Calculated properties

formula, space group, system, theory, remark, result
zinc-blende ZnSe, -, In(Zn)–Cl(Se) pair, r2SCAN meta-GGA, -, metastable (2+/+) defect level above the top of the valence band 1.21 eV; metastable (+/0) defect level above the top of the valence band 1.22 eV
c-Si, -, Cl(i)–Bi(Si) pair, HSE06 hybrid DFT, -, metastable (+/0) defect level above the top of the valence band 0.47 eV; metastable (+/0) defect level below the bottom of the conduction band 0.67 eV
cubic Sc2O3, "Ia-3, cubic", N(O)–Al(Sc) pair, HSE06 hybrid DFT, -, metastable (2+/+) defect level above the top of the valence band 2.30 eV; metastable (2+/+) defect level below the bottom of the conduction band 3.39 eV; metastable (+/0) defect level above the top of the valence band 1.94 eV; metastable (+/0) defect level below the bottom of the conduction band 3.75 eV
α-Al2O3, R-3c, Ge on Al's site next to Ge on Al's site, HSE06 hybrid DFT, some electrons of Ge_Al–Ge_Al(-4) may be the host's own, metastable (3−/4−) defect level above the top of the valence band 7.84 eV; metastable (3−/4−) defect level below the bottom of the conduction band 0.27 eV
baddeleyite-type HfO2, -, S(O)–Ba(Hf) pair, r2SCAN meta-GGA, -, metastable (3+/2+) defect level above the top of the valence band 0.40 eV; metastable (2+/+) defect level above the top of the valence band 2.30 eV; metastable (+/0) defect level above the top of the valence band 0.76 eV; metastable (0/−) defect level above the top of the valence band 2.30 eV; metastable (−/2−) defect level above the top of the valence band 1.64 eV
monoclinic ZrO2, -, F(i)–C(O) pair, r2SCAN meta-GGA, C_O–F_i can rearrange into a lower defect, metastable (2−/3−) defect level above the top of the valence band 2.25 eV
beta-Ga2O3, -, V(O)–In(Ga) pair, r2SCAN meta-GGA, -, metastable (2+/+) defect level above the top of the valence band 2.04 eV; metastable (+/0) defect level above the top of the valence band 1.27 eV
rutile TiO2, P42/mnm, Ti vacancy, HSE06 hybrid DFT, sensitive to the host's soft mode; the host may rearrange around v_Ti(0), metastable (0/−) defect level above the top of the valence band 1.39 eV; metastable (0/−) defect level below the bottom of the conduction band 1.99 eV
low quartz (SiO2), -, V(O)–V(O) pair, HSE06 hybrid DFT, v_O–v_O(+2) may not be converged, metastable (3+/2+) defect level above the top of the valence band 1.22 eV; metastable (3+/2+) defect level below the bottom of the conduction band 6.57 eV; metastable (2+/+) defect level above the top of the valence band 3.57 eV; metastable (2+/+) defect level below the bottom of the conduction band 4.22 eV
wurtzite GaN, P63mc, F on N's site next to Sc on Ga's site, r2SCAN meta-GGA, -, metastable (2+/+) defect level above the top of the valence band 2.11 eV; metastable (+/0) defect level above the top of the valence band 1.85 eV
zinc-blende GaAs, -, V(As)–Zn(Ga) pair, r2SCAN meta-GGA, -, metastable (2+/+) defect level above the top of the valence band 0.23 eV; metastable (+/0) defect level above the top of the valence band -0.09 eV; metastable (0/−) defect level above the top of the valence band 0.86 eV
cubic Y2O3, -, F(O) center, PBE0, -, metastable (+/0) defect level above the top of the valence band 5.47 eV; metastable (0/−) defect level above the top of the valence band 5.46 eV
4H-SiC, -, H(i)–N(C) pair, HSE06 hybrid DFT, -, metastable (2+/+) defect level above the top of the valence band 1.89 eV; metastable (2+/+) defect level below the bottom of the conduction band 1.25 eV; metastable (+/0) defect level above the top of the valence band 0.47 eV; metastable (+/0) defect level below the bottom of the conduction band 2.67 eV
zinc-blende GaP, "F-43m, cubic", S(P)–N(P) pair, r2SCAN meta-GGA, the host may rearrange around N_P–S_P(-1), metastable (0/−) defect level above the top of the valence band 1.54 eV
hafnon (HfSiO4), -, P(Si)–N(O) pair, r2SCAN meta-GGA, N_O–P_Si(+5) may not be converged, metastable (5+/4+) defect level above the top of the valence band 0.66 eV
InGaZnO4, "P2/m, monoclinic", "V(O)–V(O) pair, ordered alloy structure", r2SCAN meta-GGA, -, metastable (3+/2+) defect level above the top of the valence band 0.54 eV; metastable (+/0) defect level above the top of the valence band 1.54 eV